C dangling bond (backed by three C, a C on a Si site of the top layer) with added O near the interface of SiO2 on the polar faces of 4H-SiC (model 4), at a depth of 1.1 Å in 4H-SiC, measured from interface 1 between its Si face (0001) and SiO2 by DFT-r2SCAN (remark: one site in one model; shallow levels aren't counted; a lower structure may be missing; the passivant also bonds to other atoms; the defect moves or rebonds away from this site; its depth differs with its charge) → equilibrium defect charge at EF − EV = 0, referenced to the 4H-SiC valence band 1 e, stable defect charge in the n-type limit (EF = E_CBM) of 4H-SiC -1 e